BN in F-43m, Mg on B's site next to a vacancy of N, in its lowest form at each charge / r2SCAN (remark: not checked against measurements) / defect relaxation volume for q = 0 5.9 Å3 / slope of the defect formation energy versus biaxial strain in the (001) plane (tensile positive) for charge state 0 -226 meV/% / lowest slope of formation energy vs. tensile strain among defect orientations, uniaxial stress along [110], charge 0 -129 meV/% / strain sensitivity of the defect formation energy under [110] uniaxial tensile stress, signed maximum over orientations (q = 0) -98 meV/%
cubic BAs in F-43m, interstitial zinc atom, in the lowest-lying minimum on its diffusion path / r2SCAN (remark: not checked against measurements) / Ω_rel for q = +2 with E_F at the valence-band maximum 16.4 Å3 / defect relaxation volume in charge state +2 at E_F = E_CBM 14.2 Å3
HfSiO4 in I41/amd, aluminum–hydrogen complex (Al(Si)–H(i)), ground-state configuration in each charge state / HSE06 (remark: not checked against measurements) / defect relaxation volume for q = 0 5.6 Å3 / slope of the defect formation energy versus biaxial strain in the (001) plane (tensile positive) for charge state 0 -63 meV/% / lowest slope of formation energy vs. tensile strain among defect orientations, uniaxial stress along [100], charge 0 -61 meV/% / strain sensitivity of the defect formation energy under [100] uniaxial tensile stress, signed maximum over orientations (q = 0) 1 meV/%
cubic Y2O3 in Ia-3, hafnium–vacancy complex (Hf(Y)–V(O)), ground-state configuration in each charge state / HSEsol (remark: not checked against measurements) / Ω_rel for q = +1 with E_F at the valence-band maximum -6.0 Å3 / defect relaxation volume in charge state +1 at E_F = E_CBM -1.7 Å3 / min. slope of formation energy vs. (001) biaxial tensile strain across orientational variants of the defect, q = +1, E_F = VBM 53 meV/% / upper bound over defect orientations of the formation energy change per unit tensile biaxial strain in the (001) plane, charge +1, Fermi level at VBM 64 meV/% / strain derivative of the defect formation energy for uniaxial stress along [110] (tensile strain positive), charge state +1, E_F at the VBM, minimum over defect orientations 0 meV/% / upper limit over orientations of the formation energy vs. tensile strain slope, uniaxial stress along [110], charge +1, Fermi energy at the valence band edge 43 meV/%
MgO, scandium–vacancy complex (Sc(Mg)–V(Mg)), ground-state configuration in each charge state / DD-r2SCAN (remark: not checked against measurements) / Ω_rel for q = -1 with E_F at the valence-band maximum 5.8 Å3 / defect relaxation volume in charge state -1 at E_F = E_CBM -4.6 Å3 / min. slope of formation energy vs. (001) biaxial tensile strain across orientational variants of the defect, q = -1, E_F = VBM -97 meV/% / upper bound over defect orientations of the formation energy change per unit tensile biaxial strain in the (001) plane, charge -1, Fermi level at VBM -79 meV/% / strain derivative of the defect formation energy for uniaxial stress along [110] (tensile strain positive), charge state -1, E_F at the VBM, minimum over defect orientations -45 meV/% / upper limit over orientations of the formation energy vs. tensile strain slope, uniaxial stress along [110], charge -1, Fermi energy at the valence band edge -30 meV/%
m-HfO2, sulfur–yttrium complex (S(O)–Y(Hf)), ground-state configuration in each charge state / r2SCAN (remark: not checked against measurements) / Ω_rel for q = +1 with E_F at the valence-band maximum 17.8 Å3 / defect relaxation volume in charge state +1 at E_F = E_CBM 18.7 Å3 / gradient of formation energy against tensile biaxial strain, (001) plane, charge +1, p-type limit (E_F at VBM) -299 meV/% / strain derivative of the defect formation energy under uniaxial tension along [100], charge state +1, Fermi level at the VBM -174 meV/%
ZrSi2 in Cmcm, interstitial O, most stable site, O next to 1 Si and 1 Zr / r2SCAN (remark: rough, from a coarse k-mesh) / defect relaxation volume 12.5 Å3
α-quartz GeO2, aluminum–nitrogen complex (Al(Ge)–N(O)), ground-state configuration in each charge state / HSE06 (remark: depends on the cell's size; not checked against measurements) / Ω_rel for q = +1 with E_F at the valence-band maximum -5.5 Å3 / defect relaxation volume in charge state +1 at E_F = E_CBM 3.5 Å3
diamond (C), iron at a substitutional site, ground-state configuration in each charge state / DD-r2SCAN / defect relaxation volume for q = 0 7.8 Å3 / slope of the defect formation energy versus biaxial strain in the (001) plane (tensile positive) for charge state 0 -407 meV/% / ∂E_form/∂ε for [110] uniaxial loading with free lateral relaxation, tensile strain positive, charge 0 -201 meV/%
wurtzite AlN in P63mc, Be on Al's site next to Zr on Al's site, in its lowest form at each charge / DD-r2SCAN (remark: not checked against measurements) / Ω_rel for q = +1 with E_F at the valence-band maximum 6.9 Å3 / defect relaxation volume in charge state +1 at E_F = E_CBM 13.9 Å3 / gradient of formation energy against tensile biaxial strain, (001) plane, charge +1, p-type limit (E_F at VBM) -53 meV/% / strain derivative of the defect formation energy for uniaxial stress along [100] (tensile strain positive), charge state +1, E_F at the VBM, minimum over defect orientations -22 meV/% / upper limit over orientations of the formation energy vs. tensile strain slope, uniaxial stress along [100], charge +1, Fermi energy at the valence band edge -17 meV/%
rutile SnO2, cobalt substitutional on tin, ground-state configuration in each charge state / DD-r2SCAN (remark: not checked against measurements) / Ω_rel for q = -1 with E_F at the valence-band maximum -3.7 Å3 / defect relaxation volume in charge state -1 at E_F = E_CBM -12.3 Å3
sphalerite (ZnS), gallium–vacancy complex (Ga(Zn)–V(Zn)), in the lowest-lying minimum on its diffusion path / PBEsol (remark: not checked against measurements) / Ω_rel for q = -1 with E_F at the valence-band maximum -10.1 Å3 / defect relaxation volume in charge state -1 at E_F = E_CBM -18.9 Å3
AlAs, beryllium–beryllium complex (Be(Al)–Be(Al)), ground-state configuration in each charge state / HSE06 (remark: not checked against measurements) / defect relaxation volume for q = 0 -13.0 Å3 / lowest (most negative or least positive) strain derivative of the formation energy among defect orientations, (001) biaxial tension, q = 0 17 meV/% / upper bound over defect orientations of the formation energy change per unit tensile biaxial strain in the (001) plane, defect charge 0 160 meV/% / lowest slope of formation energy vs. tensile strain among defect orientations, uniaxial stress along [110], charge 0 -23 meV/% / strain sensitivity of the defect formation energy under [110] uniaxial tensile stress, signed maximum over orientations (q = 0) 118 meV/%
Cu2O in Pn-3m, interstitial phosphorus atom, in the lowest-lying minimum on its diffusion path / HSE06 (remark: a rival form or path lies close; not checked against measurements) / Ω_rel for q = +1 with E_F at the valence-band maximum 16.9 Å3 / defect relaxation volume in charge state +1 at E_F = E_CBM 20.8 Å3
Ti3SiC2 in P63/mmc, V_Si–O complex, O adjacent to 3 Ti / r2SCAN (remark: rough, from a coarse k-mesh) / defect relaxation volume 2.0 Å3
CaSi2 in R-3m, chlorine–vacancy complex (Cl(i)–V(Si)), 6c-site Si vacancy, first neighbor Si at 2.38 Å / r2SCAN / Ω_rel (supercell size: 192 sites) 16.2 Å3 / distance from the point-defect atom to the closest calcium atom 2.49 Å / distance from the Cl defect atom to the center of the vacant site 1.70 Å / QTAIM charge of the Cl defect atom -0.83 e
wurtzite GaN in P63mc, Cd on Ga's site next to Ge on Ga's site, in its lowest form at each charge / HSE06 (remark: not checked against measurements) / Ω_rel for q = +1 with E_F at the valence-band maximum 7.6 Å3 / defect relaxation volume in charge state +1 at E_F = E_CBM 13.7 Å3 / gradient of formation energy against tensile biaxial strain, (001) plane, charge +1, p-type limit (E_F at VBM) -152 meV/% / strain derivative of the defect formation energy for uniaxial stress along [100] (tensile strain positive), charge state +1, E_F at the VBM, minimum over defect orientations -86 meV/% / upper limit over orientations of the formation energy vs. tensile strain slope, uniaxial stress along [100], charge +1, Fermi energy at the valence band edge -26 meV/%
Ge, cadmium at a substitutional site, ground-state configuration in each charge state / HSE06 / Ω_rel for q = -2 with E_F at the valence-band maximum 13.1 Å3 / defect relaxation volume in charge state -2 at E_F = E_CBM -3.1 Å3 / gradient of formation energy against tensile biaxial strain, (001) plane, charge -2, p-type limit (E_F at VBM) -77 meV/% / strain derivative of the defect formation energy under uniaxial tension along [110], charge state -2, Fermi level at the VBM -38 meV/%
alpha-quartz SiO2 in P3221, C on O's site next to Ge on Si's site, in its lowest form at each charge / r2SCAN (remark: not checked against measurements) / defect relaxation volume for q = 0 13.8 Å3
alpha-Al2O3, calcium–magnesium complex (Ca(Al)–Mg(Al)), ground-state configuration in each charge state / r2SCAN (remark: not checked against measurements) / defect relaxation volume for q = 0 18.0 Å3 / slope of the defect formation energy versus biaxial strain in the (001) plane (tensile positive) for charge state 0 -479 meV/% / lowest slope of formation energy vs. tensile strain among defect orientations, uniaxial stress along [100], charge 0 -228 meV/% / strain sensitivity of the defect formation energy under [100] uniaxial tensile stress, signed maximum over orientations (q = 0) -122 meV/%
monoclinic ZrO2 in P21/c, aluminum–carbon complex (Al(Zr)–C(O)), ground-state configuration in each charge state / HSE06 (remark: not checked against measurements) / Ω_rel for q = +1 with E_F at the valence-band maximum -0.5 Å3 / defect relaxation volume in charge state +1 at E_F = E_CBM -1.1 Å3 / gradient of formation energy against tensile biaxial strain, (001) plane, charge +1, p-type limit (E_F at VBM) -83 meV/% / strain derivative of the defect formation energy under uniaxial tension along [100], charge state +1, Fermi level at the VBM -79 meV/%
4H-SiC in P63mc, B on Si's site next to Mg on Si's site, in its lowest form at each charge / DD-r2SCAN (remark: the spin is unsure; not checked against measurements) / Ω_rel for q = -1 with E_F at the valence-band maximum 1.1 Å3 / defect relaxation volume in charge state -1 at E_F = E_CBM 0.6 Å3 / gradient of formation energy against tensile biaxial strain, (001) plane, charge -1, p-type limit (E_F at VBM) 32 meV/% / strain derivative of the defect formation energy for uniaxial stress along [100] (tensile strain positive), charge state -1, E_F at the VBM, minimum over defect orientations 1 meV/% / upper limit over orientations of the formation energy vs. tensile strain slope, uniaxial stress along [100], charge -1, Fermi energy at the valence band edge 32 meV/%
wurtzite ZnO in P63mc, Ag on Zn's site next to Na on Zn's site, in its lowest form at each charge / r2SCAN (remark: a doubtful electronic state; not checked against measurements) / defect relaxation volume for q = 0 10.1 Å3 / slope of the defect formation energy versus biaxial strain in the (001) plane (tensile positive) for charge state 0 -88 meV/% / lowest slope of formation energy vs. tensile strain among defect orientations, uniaxial stress along [100], charge 0 -27 meV/% / strain sensitivity of the defect formation energy under [100] uniaxial tensile stress, signed maximum over orientations (q = 0) -15 meV/%
TiSi2 in Cmcm, interstitial carbon atom, most stable position, C coordination: 3 Si + 2 Ti / r2SCAN (remark: rough, from a coarse k-mesh) / defect relaxation volume 10.7 Å3